DFT results

MACE-MPA-0 (machine-learned potential) predicts that ZrWSn2S8 in C2/m has a B$_0$ of 38 GPa.
MACE-MPA-0+D3(BJ) (machine-learned potential) gives Al3P2As in Cc a B$_0$ of 99 GPa.
When Al2La (Fd-3m) is measured, the bulk modulus is 69 GPa. GGA-PBE predicts that MgCu2-type Al$_2$La has a B$_0$ of 67 GPa.
Stillinger-Weber (force field) predicts that Zn$_2$HgCd$_2$S$_5$ in Cm, no. 8 has a B$_0$ of 73 GPa.
SevenNet-l3i5 (machine-learned potential) predicts that PtCoSi$_2$ in Pmn2$_1$, no. 31 has a B$_0$ of 166 GPa.
PET-MAD-S 1.6 (machine-learned potential) predicts that Zr$_3$HfCN$_3$ in R3m, no. 160 has a B$_0$ of 205 GPa.
GGA-PBE gives SnSi$_4$C$_5$ in I$\bar{4}$m2, no. 119 a B$_0$ of 192 GPa.
PET-OMat-S (machine-learned potential) predicts that BiPt in Pm$\bar{3}$m, no. 221 has a B$_0$ of 108 GPa.
PET-OMat-S (machine-learned potential) predicts that AlPtY in P$\bar{6}$2m, no. 189 has a B$_0$ of 106 GPa.
GGA-PBE predicts that InScSi2O7 in C2 has a B$_0$ of 153 GPa.
rigid-ion Morse (force field) predicts that Zr$_3$GeO$_8$ in C2/m, no. 12 has a B$_0$ of 262 GPa.
GGA-PBEsol predicts that HgCs$_2$Te in Fm$\bar{3}$m, no. 225 has a B$_0$ of 14 GPa.
GGA-PBE gives YKS$_2$ in R$\bar{3}$m, no. 166 a B$_0$ of 43 GPa.
GGA-PBEsol predicts that AlInCu$_2$Se$_4$ in P$\bar{3}$m1, no. 164 has a B$_0$ of 58 GPa.
PET-MAD-S 1.6 (machine-learned potential) gives Sc$_2$YN$_3$ in P$\bar{3}$m1, no. 164 a B$_0$ of 171 GPa.
GGA-PBE predicts that AlInAsSb in Pmm2, no. 25 has a B$_0$ of 48 GPa.
MACE-MPA-0 (machine-learned potential) predicts that SiGe in I$\bar{4}$m2, no. 119 has a B$_0$ of 79 GPa.
SevenNet-l3i5 (machine-learned potential) predicts that Li3Ag in P63/mmc has a B$_0$ of 26 GPa.
PET-OMat-S (machine-learned potential) predicts that V$_2$ZrHf$_2$O$_{10}$ in R3m, no. 160 has a B$_0$ of 243 GPa.
r²SCAN predicts that In<sub>4</sub>GaAlN<sub>6</sub> in P3m1, #156 has a B$_0$ of 155 GPa.
Measurements on HgSe (zincblende, F-43m) find a bulk modulus of 50 GPa. PBE+D3(BJ) predicts that cinnabar-type HgSe in P3221 has a B$_0$ of 28 GPa.
In experiments on LaS (Fm-3m), the bulk modulus is 83 GPa (fcc). MS2 gives rock-salt LaS in Fm$\bar{3}$m, no. 225 a B$_0$ of 87 GPa.
EAM (force field) predicts that Fe3CoPt3Ni5 in Pmm2 has a B$_0$ of 184 GPa.
MACE-MPA-0 (machine-learned potential) gives TaRuBa$_2$O$_6$ in Fm$\bar{3}$m, no. 225 a B$_0$ of 162 GPa.
rigid-ion Morse (force field) gives ZnMg$_3$O$_4$ in P4/mmm, no. 123 a B$_0$ of 173 GPa.
PET-MAD-S 1.6 (machine-learned potential) gives Sn$_5$C$_3$Ge$_2$ in P3m1, no. 156 a B$_0$ of 41 GPa.
GGA-PBE gives L12 Au$_3$Pt in Pm$\bar{3}$m, no. 221 a B$_0$ of 160 GPa.
MACE-MPA-0+D3(BJ) (machine-learned potential) predicts that GaAl$_5$N$_6$ in P3m1, no. 156 has a B$_0$ of 182 GPa.
GGA-PBE gives CaTlCl$_3$ in Pm$\bar{3}$m, no. 221 (on the lattice of CsCaCl3) a B$_0$ of 21 GPa.
GGA-PBE gives Al2AsBi in P-4m2 (on the lattice of Al2AsSb) a B$_0$ of 62 GPa.
MACE-MPA-0 (machine-learned potential) gives L12 Pt3Ni in Pm-3m a B$_0$ of 240 GPa.
GGA-PBEsol predicts that InBNP in R3m, no. 160 has a B$_0$ of 136 GPa.